Relaxed structures from a DFT study of Se on Si's site at the 90° Shockley partial in Si (Fd-3m)

They can include metastable forms and reference structures, such as a clean host or a free molecule. Learned potentials proposed many of the starting structures, and made any amorphous part.

The defect in the dipole's cell (SeSi575, charge +2), relaxed in r2SCAN:
576
Lattice="18.8433 -18.9121 -0.0004 21.0148 18.9121 -0.0003 0 0 15.3992" pbc="T T T"
Si 16.476 -12.979 0.037
Si 23.088 -12.995 0.045
Si 18.688 -12.198 0.035
Si 25.26 -12.162 0.04
Si 11.938 -9.837 0.026
Si 7.474 -6.653 0.048
Si 9.704 -5.784 0.044
Si 30.771 3.407 0.038
Si 30.741 5.817 0.031
Si 32.971 6.68 0.038
Si 26.267 9.039 0.009
Si 21.79 9.844 0
Si 28.499 9.861 0.028
Si 15.169 12.177 0.023
Si 21.756 12.206 0.034
Si 17.348 12.996 0.027
Si 23.971 12.992 0.045
Si 21.014 -16.155 0.095
Si 16.589 -15.338 0.071
Si 9.69 -3.37 0.067
Si 31.811 -2.91 0.074
Si 5.066 -2.751 0.103
Si 38.003 -0.393 0.141
Si 35.4 2.773 0.071
Si 8.651 2.897 0.129
Si 4.346 3.564 0.099
Si 17.253 15.346 0.072
Si 23.871 15.353 0.084
Si 19.43 16.156 0.08
Si 2.484 0.399 0.18
Si 35.775 0.421 0.162
Si 4.74 -0.396 0.255
Si 31.446 -0.623 0.424
Si 9.088 0.618 0.533
Si 29.236 -0.618 1.375
Si 11.356 0.631 1.429
Si 15.733 -0.393 1.695
Si 24.691 0.399 1.723
Si 26.441 -3.556 1.81
Si 13.141 -3.469 1.826
Si 19.873 -3.549 1.837
Si 28.661 -2.861 1.783
Si 22.111 -2.759 1.823
Si 15.439 -2.738 1.824
Si 22.424 -0.418 1.822
Si 17.994 0.4 1.763
Si 18.285 2.748 1.823
Si 11.777 2.912 1.787
Si 13.99 3.602 1.807
Si 20.523 3.551 1.84
Si 14.054 5.941 1.845
Si 15.305 -9.824 1.925
Si 21.948 -9.847 1.922
Si 28.523 -9.797 1.869
Si 17.534 -9.05 1.917
Si 24.145 -9.042 1.914
Si 30.734 -6.768 1.862
Si 17.553 -6.689 1.879
Si 24.16 -6.695 1.875
Si 19.785 -5.908 1.873
Si 26.364 -5.911 1.866
Si 13.084 -5.848 1.879
Si 25.047 2.728 1.893
Si 27.369 3.43 1.863
Si 27.378 5.832 1.904
Si 20.636 5.909 1.874
Si 29.625 6.646 1.95
Si 16.259 6.711 1.868
Si 22.872 6.689 1.887
Si 9.689 6.799 1.863
Si 16.281 9.055 1.904
Si 22.906 9.055 1.919
Si 11.902 9.823 1.868
Si 25.137 9.839 1.93
Si 18.479 9.854 1.915
Si 17.707 -16.141 2.011
Si 19.904 -15.351 2.013
Si 13.127 -12.984 1.965
Si 19.794 -12.995 1.968
Si 15.348 -12.191 1.957
Si 21.991 -12.202 1.964
Si 10.824 -9.014 1.953
Si 10.826 -6.613 1.957
Si 32.917 -5.968 1.955
Si 6.319 -5.888 1.979
Si 32.857 -3.635 2.014
Si 6.243 -3.516 2.017
Si 35.001 -2.763 2.001
Si 8.463 -2.649 2.028
Si 32.037 2.713 1.972
Si 5.443 2.765 2.035
Si 34.244 3.562 1.984
Si 7.571 3.658 2.042
Si 7.512 5.99 1.971
Si 29.618 9.046 1.951
Si 18.442 12.208 1.953
Si 25.109 12.212 1.964
Si 20.641 12.999 1.964
Si 20.537 15.356 2.005
Si 22.734 16.148 2.017
Si 1.417 -0.403 2.102
Si 34.768 -0.401 2.103
Si 39.024 0.409 2.089
Si 5.806 0.418 2.205
Si 32.563 0.388 2.184
Si 8.086 -0.312 2.392
Si 12.37 -0.302 3.422
Si 29.265 0.403 3.517
Si 14.663 0.41 3.597
Si 29.63 -3.707 3.733
Si 12.02 -2.644 3.743
Si 19.055 -0.402 3.695
Si 21.304 0.416 3.707
Si 14.997 2.753 3.723
Si 10.776 3.76 3.737
Si 18.632 -9.85 3.849
Si 25.227 -9.828 3.843
Si 20.846 -9.068 3.843
Si 27.424 -9.051 3.796
Si 14.189 -9.025 3.847
Si 14.201 -6.651 3.809
Si 20.854 -6.714 3.807
Si 27.424 -6.729 3.783
Si 29.637 -6.022 3.777
Si 16.452 -5.895 3.799
Si 23.071 -5.938 3.801
Si 23.096 -3.587 3.772
Si 16.538 -3.535 3.757
Si 25.332 -2.935 3.772
Si 18.797 -2.752 3.76
Si 28.647 2.703 3.755
Si 21.608 2.761 3.762
Si 17.22 3.544 3.75
Si 23.875 3.54 3.772
Si 17.325 5.901 3.788
Si 23.986 5.906 3.807
Si 10.783 6.065 3.776
Si 13 6.746 3.773
Si 19.541 6.699 3.801
Si 26.243 6.664 3.81
Si 26.266 9.05 3.849
Si 13.002 9.067 3.791
Si 19.574 9.058 3.835
Si 15.197 9.844 3.833
Si 21.791 9.844 3.847
Si 21.015 -16.155 3.946
Si 16.572 -15.346 3.93
Si 16.465 -12.987 3.892
Si 23.088 -12.996 3.895
Si 18.679 -12.207 3.888
Si 25.26 -12.162 3.889
Si 11.956 -9.809 3.877
Si 7.476 -6.654 3.898
Si 9.706 -5.785 3.895
Si 9.692 -3.37 3.917
Si 31.737 -2.791 3.906
Se 25.737 -0.552 3.881
Si 35.376 2.769 3.937
Si 30.878 3.517 3.889
Si 4.347 3.564 3.95
Si 30.794 5.889 3.88
Si 33.01 6.722 3.889
Si 28.501 9.859 3.878
Si 15.165 12.18 3.874
Si 21.757 12.205 3.883
Si 17.341 13.005 3.882
Si 23.972 12.992 3.893
Si 17.243 15.358 3.927
Si 23.872 15.353 3.935
Si 19.422 16.161 3.937
Si 5.067 -2.751 3.954
Si 37.956 -0.392 4.027
Si 2.486 0.399 4.034
Si 8.651 2.896 3.979
Si 4.742 -0.396 4.106
Si 31.438 -0.433 4.068
Si 35.701 0.412 4.072
Si 9.092 0.618 4.383
Si 28.254 -0.661 5.299
Si 11.36 0.631 5.277
Si 15.733 -0.394 5.548
Si 28.553 -2.937 5.633
Si 22.289 -0.419 5.648
Si 17.993 0.399 5.618
Si 11.779 2.912 5.636
Si 27.341 3.437 5.648
Si 28.522 -9.798 5.719
Si 30.732 -6.778 5.701
Si 17.544 -6.697 5.732
Si 24.124 -6.735 5.737
Si 26.332 -6.006 5.716
Si 19.774 -5.916 5.73
Si 13.082 -5.85 5.731
Si 26.36 -3.682 5.722
Si 19.855 -3.559 5.697
Si 13.14 -3.47 5.677
Si 22.085 -2.769 5.71
Si 15.439 -2.739 5.676
Si 24.496 0.404 5.732
Si 18.283 2.746 5.673
Si 25.006 2.727 5.663
Si 13.993 3.601 5.656
Si 20.52 3.551 5.69
Si 27.365 5.837 5.713
Si 14.055 5.94 5.694
Si 20.635 5.909 5.722
Si 16.26 6.709 5.717
Si 22.871 6.692 5.733
Si 9.689 6.798 5.713
Si 11.902 9.816 5.712
Si 13.11 -12.998 5.825
Si 19.787 -13.003 5.82
Si 15.335 -12.202 5.814
Si 21.984 -12.215 5.815
Si 21.933 -9.865 5.774
Si 15.297 -9.833 5.779
Si 17.527 -9.058 5.771
Si 24.129 -9.071 5.767
Si 10.821 -9.018 5.805
Si 10.825 -6.616 5.809
Si 6.32 -5.888 5.828
Si 32.897 -5.938 5.784
Si 32.824 -3.591 5.826
Si 7.512 5.989 5.821
Si 29.618 6.636 5.798
Si 29.615 9.04 5.805
Si 16.281 9.054 5.751
Si 22.905 9.057 5.767
Si 25.137 9.839 5.776
Si 18.479 9.854 5.763
Si 18.442 12.209 5.8
Si 25.11 12.212 5.812
Si 20.641 12.998 5.812
Si 17.703 -16.146 5.863
Si 19.9 -15.356 5.863
Si 6.245 -3.516 5.866
Si 34.973 -2.749 5.852
Si 8.465 -2.649 5.878
Si 39.025 0.407 5.943
Si 31.99 2.708 5.863
Si 5.444 2.765 5.885
Si 34.213 3.544 5.858
Si 7.572 3.658 5.892
Si 20.535 15.355 5.854
Si 22.733 16.146 5.866
Si 1.417 -0.405 5.952
Si 34.557 -0.409 5.984
Si 32.24 0.348 6.114
Si 5.809 0.418 6.055
Si 8.089 -0.312 6.242
Si 12.371 -0.301 7.274
Si 14.663 0.41 7.45
Si 27.809 0.357 7.367
Si 27.418 -6.753 7.646
Si 29.626 -6.045 7.608
Si 29.621 -3.735 7.593
Si 23.151 -3.566 7.635
Si 16.53 -3.542 7.611
Si 18.786 -2.756 7.621
Si 25.364 -2.785 7.624
Si 12.02 -2.643 7.594
Si 19.042 -0.404 7.561
Si 25.589 -0.434 7.594
Si 21.285 0.413 7.594
Si 28.382 2.668 7.614
Si 14.998 2.753 7.574
Si 21.608 2.757 7.61
Si 17.221 3.543 7.601
Si 23.884 3.523 7.61
Si 10.779 3.76 7.587
Si 17.326 5.899 7.637
Si 23.986 5.894 7.645
Si 10.784 6.065 7.626
Si 13.001 6.746 7.622
Si 26.243 6.656 7.649
Si 13.002 9.068 7.638
Si 16.463 -12.991 7.744
Si 23.086 -13.001 7.747
Si 18.676 -12.209 7.739
Si 25.258 -12.169 7.741
Si 18.633 -9.85 7.701
Si 11.93 -9.847 7.729
Si 25.223 -9.838 7.697
Si 20.846 -9.065 7.695
Si 27.421 -9.069 7.652
Si 14.169 -9.048 7.699
Si 7.475 -6.655 7.748
Si 14.189 -6.668 7.661
Si 20.859 -6.709 7.661
Si 16.442 -5.905 7.653
Si 23.071 -5.918 7.659
Si 9.705 -5.785 7.746
Si 30.72 5.8 7.74
Si 19.542 6.698 7.651
Si 32.955 6.666 7.743
Si 26.265 9.043 7.692
Si 19.574 9.057 7.683
Si 21.791 9.843 7.696
Si 15.194 9.854 7.672
Si 28.499 9.858 7.728
Si 15.157 12.195 7.704
Si 21.757 12.205 7.731
Si 17.337 13.006 7.726
Si 23.972 12.991 7.742
Si 21.014 -16.158 7.796
Si 16.568 -15.35 7.781
Si 9.693 -3.37 7.767
Si 31.75 -2.86 7.78
Si 5.068 -2.752 7.803
Si 35.372 2.762 7.79
Si 8.654 2.897 7.829
Si 30.734 3.383 7.755
Si 4.346 3.56 7.8
Si 17.233 15.359 7.77
Si 23.873 15.352 7.783
Si 19.414 16.158 7.781
Si 37.922 -0.398 7.853
Si 2.488 0.397 7.882
Si 35.649 0.399 7.891
Si 4.744 -0.397 7.955
Si 31.265 -0.584 8.137
Si 9.095 0.618 8.233
Si 29.014 -0.632 9.091
Si 11.363 0.633 9.13
Si 15.729 -0.394 9.405
Si 30.73 -6.777 9.548
Si 19.871 -3.553 9.548
Si 26.411 -3.611 9.54
Si 13.138 -3.472 9.528
Si 28.616 -2.904 9.493
Si 15.435 -2.74 9.53
Si 22.345 -0.399 9.514
Si 17.987 0.4 9.482
Si 24.576 0.414 9.522
Si 18.286 2.747 9.525
Si 11.78 2.914 9.488
Si 20.526 3.55 9.542
Si 27.266 3.494 9.545
Si 13.994 3.602 9.508
Si 14.056 5.941 9.544
Si 21.943 -9.855 9.624
Si 15.293 -9.839 9.628
Si 28.523 -9.805 9.573
Si 17.523 -9.06 9.62
Si 24.138 -9.054 9.617
Si 17.545 -6.698 9.583
Si 24.151 -6.712 9.583
Si 32.909 -5.97 9.641
Si 13.08 -5.853 9.581
Si 19.776 -5.911 9.581
Si 26.355 -5.946 9.561
Si 22.101 -2.749 9.553
Si 24.966 2.749 9.55
Si 20.637 5.907 9.572
Si 27.341 5.87 9.586
Si 16.262 6.711 9.564
Si 22.874 6.684 9.579
Si 9.69 6.793 9.565
Si 16.281 9.057 9.593
Si 22.906 9.051 9.614
Si 11.901 9.817 9.558
Si 25.137 9.835 9.624
Si 18.48 9.853 9.612
Si 18.44 12.208 9.646
Si 17.704 -16.146 9.71
Si 19.901 -15.355 9.712
Si 13.098 -13.013 9.672
Si 19.791 -13 9.669
Si 15.325 -12.209 9.661
Si 21.987 -12.208 9.665
Si 10.816 -9.022 9.655
Si 10.824 -6.618 9.659
Si 6.319 -5.889 9.677
Si 32.842 -3.638 9.692
Si 6.245 -3.517 9.715
Si 34.979 -2.758 9.704
Si 8.464 -2.65 9.727
Si 31.967 2.666 9.705
Si 5.446 2.764 9.734
Si 34.191 3.529 9.699
Si 7.573 3.656 9.741
Si 7.513 5.987 9.671
Si 29.601 6.633 9.655
Si 29.612 9.037 9.655
Si 25.11 12.208 9.66
Si 20.641 12.994 9.661
Si 20.534 15.352 9.699
Si 22.732 16.144 9.713
Si 1.407 -0.408 9.79
Si 39.008 0.403 9.772
Si 34.603 -0.412 9.851
Si 5.814 0.418 9.902
Si 32.314 0.32 10.002
Si 8.091 -0.313 10.09
Si 12.372 -0.302 11.127
Si 28.037 0.321 11.116
Si 14.665 0.412 11.307
Si 29.649 -3.748 11.433
Si 25.407 -2.75 11.45
Si 12.018 -2.643 11.444
Si 19.058 -0.402 11.417
Si 25.751 -0.41 11.355
Si 21.305 0.411 11.442
Si 28.411 2.657 11.442
Si 15.001 2.755 11.426
Si 10.777 3.76 11.439
Si 18.638 -9.845 11.549
Si 25.227 -9.833 11.544
Si 20.852 -9.056 11.543
Si 27.422 -9.057 11.499
Si 14.17 -9.046 11.548
Si 14.191 -6.666 11.51
Si 20.875 -6.698 11.507
Si 27.423 -6.738 11.486
Si 29.638 -6.052 11.467
Si 16.444 -5.903 11.502
Si 23.088 -5.898 11.501
Si 16.535 -3.541 11.461
Si 23.188 -3.542 11.469
Si 18.793 -2.753 11.468
Si 21.607 2.758 11.47
Si 17.225 3.545 11.454
Si 23.868 3.549 11.479
Si 17.328 5.902 11.488
Si 23.977 5.909 11.511
Si 10.783 6.065 11.48
Si 12.999 6.748 11.472
Si 19.547 6.695 11.503
Si 26.229 6.679 11.516
Si 13.001 9.07 11.488
Si 19.576 9.054 11.534
Si 15.199 9.838 11.524
Si 21.795 9.832 11.549
Si 21.018 -16.157 11.642
Si 16.568 -15.348 11.625
Si 16.464 -12.989 11.59
Si 23.089 -12.998 11.595
Si 18.678 -12.205 11.587
Si 25.26 -12.165 11.59
Si 11.932 -9.845 11.578
Si 7.474 -6.654 11.598
Si 9.704 -5.785 11.595
Si 9.691 -3.37 11.617
Si 31.778 -2.886 11.64
Si 35.372 2.761 11.631
Si 30.743 3.388 11.597
Si 4.349 3.563 11.647
Si 30.728 5.803 11.586
Si 32.958 6.67 11.591
Si 26.259 9.057 11.551
Si 28.497 9.86 11.579
Si 15.169 12.17 11.558
Si 21.759 12.197 11.581
Si 17.343 13 11.576
Si 23.973 12.985 11.592
Si 23.873 15.347 11.631
Si 17.244 15.352 11.618
Si 19.422 16.157 11.629
Si 5.067 -2.754 11.651
Si 37.951 -0.397 11.706
Si 2.49 0.398 11.718
Si 35.693 0.403 11.746
Si 8.652 2.896 11.679
Si 4.744 -0.397 11.798
Si 31.335 -0.606 12.013
Si 9.091 0.618 12.083
Si 29.078 -0.616 12.962
Si 11.357 0.632 12.979
Si 28.649 -2.891 13.332
Si 15.74 -0.394 13.26
Si 22.425 -0.395 13.341
Si 18.004 0.4 13.336
Si 24.69 0.406 13.311
Si 11.779 2.913 13.337
Si 28.52 -9.794 13.424
Si 30.737 -6.781 13.405
Si 17.554 -6.692 13.43
Si 24.162 -6.701 13.426
Si 13.081 -5.851 13.43
Si 19.786 -5.904 13.426
Si 26.367 -5.93 13.406
Si 26.438 -3.594 13.368
Si 13.139 -3.471 13.377
Si 19.887 -3.545 13.391
Si 15.437 -2.738 13.377
Si 22.123 -2.741 13.386
Si 18.29 2.748 13.381
Si 24.995 2.746 13.39
Si 20.53 3.547 13.401
Si 27.292 3.487 13.378
Si 13.992 3.605 13.356
Si 14.055 5.945 13.394
Si 20.638 5.906 13.43
Si 27.353 5.865 13.431
Si 16.261 6.711 13.416
Si 9.687 6.801 13.416
Si 16.281 9.055 13.45
Si 11.903 9.814 13.414
Si 13.107 -13.006 13.518
Si 19.796 -12.994 13.516
Si 15.333 -12.203 13.509
Si 21.992 -12.202 13.513
Si 15.298 -9.834 13.476
Si 21.949 -9.848 13.471
Si 17.529 -9.054 13.468
Si 10.818 -9.019 13.503
Si 24.144 -9.044 13.463
Si 10.825 -6.616 13.508
Si 32.922 -5.991 13.491
Si 6.317 -5.888 13.528
Si 32.876 -3.665 13.539
Si 31.986 2.67 13.546
Si 34.205 3.536 13.544
Si 7.512 5.989 13.521
Si 29.608 6.638 13.5
Si 22.877 6.678 13.45
Si 22.907 9.047 13.478
Si 29.615 9.041 13.503
Si 25.137 9.834 13.487
Si 18.481 9.851 13.462
Si 18.444 12.204 13.496
Si 25.109 12.208 13.517
Si 20.644 12.994 13.509
Si 20.538 15.35 13.547
Si 17.715 -16.141 13.553
Si 19.909 -15.35 13.557
Si 6.242 -3.516 13.565
Si 35 -2.762 13.554
Si 8.462 -2.649 13.577
Si 1.431 -0.405 13.635
Si 39.049 0.411 13.612
Si 5.443 2.765 13.584
Si 7.571 3.658 13.591
Si 22.736 16.144 13.561
Si 34.654 -0.411 13.698
Si 32.383 0.33 13.844
Si 5.804 0.417 13.752
Si 8.084 -0.312 13.94
Si 12.366 -0.302 14.973
Si 28.108 0.338 14.99
Si 14.657 0.413 15.149
Si 25.816 -0.417 15.205
Si 27.424 -6.719 15.338
Si 29.642 -6.041 15.321
Si 16.448 -5.9 15.348
Si 23.095 -5.895 15.345
Si 29.661 -3.734 15.28
Si 16.538 -3.538 15.306
Si 23.194 -3.54 15.306
Si 18.799 -2.753 15.308
Si 25.415 -2.748 15.28
Si 12.018 -2.643 15.293
Si 19.094 -0.405 15.265
Si 21.367 0.404 15.274
Si 28.443 2.672 15.283
Si 14.996 2.755 15.274
Si 21.628 2.752 15.326
Si 17.218 3.547 15.302
Si 23.906 3.503 15.341
Si 10.776 3.76 15.287
Si 17.324 5.903 15.339
Si 10.783 6.065 15.327
Si 12.999 6.749 15.325
Si 13.001 9.071 15.343
Si 18.644 -9.839 15.397
Si 25.228 -9.827 15.393
Si 20.858 -9.051 15.39
Si 14.176 -9.041 15.396
Si 27.421 -9.043 15.353
Si 14.195 -6.662 15.358
Si 20.88 -6.694 15.353
Si 23.997 5.882 15.376
Si 26.252 6.648 15.378
Si 19.541 6.7 15.353
Si 19.573 9.058 15.386
Si 15.199 9.843 15.381
